Simulation summary

According to GGA-PBEsol, As1 Nb2 P1 (Cm, #8) has a density of states within about 0.4 eV of the Fermi energy of 0.274 states/eV per atom.